{"formula": "wurtzite GaN", "case": "B_Ga–N_i pair, charge 0, spin 1/2, about Cs symmetry, nucleus: Ga with 4 N at 1.94 to 1.97 Å, 4.28 Å from the atom with the most spin, mean of 2 alike", "xc": "DD-PBE0 on HSE06 geometries", "⁶⁹Ga quadrupolar coupling constant CQ [MHz]": 5.24, "N↑ − N↓ in the atom's Voronoi cell [electrons]": 0.003}